Crystal, Space group, Case, measured, Functional, net spin moment [μB per atom]
TlNiO3, Pnma, -, -, DFT (r2SCAN), 0.20
Co₃Ni₂Pd, P3̄m1, -, -, PW91, 1.10
AuNi₃, Cmmm, at the lattice parameters of Ni₃Cu, "unstrained Ni0.75Au0.25 (alloy, Fm-3m): saturation moment per atom = 0.32 μB (quenched solid solution, from saturation magnetisation extrapolated to 0 K)", DFT (PBE), 0.39
Rb2NiP2O7, Cm, -, -, DFT (r2SCAN), 0.17
Mo₂NbReS₈, P6̄m2, -, -, DFT (PBEsol), 0.03
BaFe2P2O8, P-1, +2.4% uniaxial strain along [010], -, DFT (r2SCAN), 0.62
MnCoAl2, P4/mmm, -1.2% biaxial strain in the (110) plane, -, optB88-vdW, 0.35
CoPd₆Si, P4/mmm, -, -, DFT (PBE), 0.00